Rh₂CoNiAl₄ (space group P4/mmm) by GGA-PBEsol => density of states within about 0.4 eV of the Fermi level 0.467 states/eV per atom, spin polarisation near the Fermi level 3.94 %, largest spin moment on one atom 0.160 μB
ordered Ba₀.₅Sr₀.₅Cd (space group Fm3̄m) by GGA-PBE => density of states within about 0.4 eV of the Fermi level 0.814 states/eV per atom, shear modulus (Hill average) 13.41 GPa, Young's modulus (Hill average) 33.44 GPa, highest zone-centre vibration of the computed cell 94.58 cm⁻¹, Drude plasma energy (mean over directions) 3.860 eV, resistivity times mean free path, ρλ (mean over directions) 18.82 10⁻¹⁶ Ω m²
TiNb₂Mo₄ (space group Cm) by DFT-LDA => density of states within about 0.4 eV of the Fermi level 0.839 states/eV per atom
YGa3 (space group P63/mmc) by GGA-PBEsol => density of states within about 0.4 eV of the Fermi level 0.274 states/eV per atom
HfTa₂C₃ (space group C2/m), point defect N_{C} (site 1 of 2), substituted fraction x = 1/15 by AM05 => density of states within about 0.4 eV of the Fermi level 0.274 states/eV per atom
Ti₂N (space group Fddd) by AM05 => density of states within about 0.4 eV of the Fermi level 0.453 states/eV per atom
ordered MoP₀.₅As₁.₅ (space group Cm), point defect Si_{As} (site 1 of 3), 16.7% Si-doped by r2SCAN meta-GGA => density of states within about 0.4 eV of the Fermi level 0.306 states/eV per atom
TaVWN₃ (space group P6̄) by LDA+SOC => density of states within about 0.4 eV of the Fermi level 0.571 states/eV per atom